Simulation summary

Task: estimate the PET-OMat-S (machine-learned potential) result for BaSrIn<sub>4</sub>As<sub>4</sub> (P-3m1, trigonal).
Answer: mean atomic volume 30.3 A^3/atom

Task: estimate the MACE-MPA-0+D3(BJ) (machine-learned potential) result for La<sub>2</sub>LuAlO<sub>6</sub> (C2/m, monoclinic) (uniaxial [001] strain of -1.6%).
Answer: strain energy 2.685 meV atom⁻¹ and uniaxial stress σ (positive in tension) -4.252 GPa